crystal	case	functional	remark	result
Pm-3m ZrRu(111) on P21 Te2O5(100)	-	r2SCAN+rVV10 with HSE06 band edges	this method failed a lab check: a barrier's change between two metals on one substrate	n-type Schottky barrier -0.29 eV; p-type Schottky barrier 3.62 eV
Ge→Ga substitution at the NiGe(212)/Ge(001) junction interface	1.55·10¹⁴ at./cm²	hybrid DFT (HSE06)	an idealized interface; the same calculation in r2SCAN failed its lab check	n-type SBH 0.63 eV; hole barrier height 0.11 eV